Simulation summary

With PBEsol, we obtain for Zn2SeS [#8] an E_f of -0.7 eV atom⁻¹. With LDA, we obtain for Cu2InGaO4 [P-6m2] (2 + 2 superlattice) (remark: doubtful) a reciprocal of the direction-averaged inverse hole effective mass of 1.705 m0.